First-principles data

Compound	Space group	System	Functional	Remark	Calculated widest gap near the Fermi level [eV]	Calculated gap between filled and empty levels [eV]
ilmenite-type zinc metasilicate	-	Ir substitutional on Si (Ir$_\text{Si}$), 1/8 substitution	r²SCAN0	doubtful: the run may have ended in a false, metastable or unconverged electronic or spin state	3.727	0.000
Sr4IrO6	R-3c	As substituting for O, 1 in 24	LDA	doubtful: the moment doesn't fit the electron count, so bands are partly filled on this k-mesh	0.992	0.000
ordered PbSe$_{0.625}$Te$_{0.375}$	#166	neutral Te on the Se site (Te$_\text{Se}$) (site 3 of 3), calculated in a cell of 48 atoms	HSE06	-	0.898	0.898
InGa$_2$AlAs$_4$	#121	Si substitutional on As (Si$_\text{As}$), 1/16 substitution	r2SCAN	-	0.844	0.000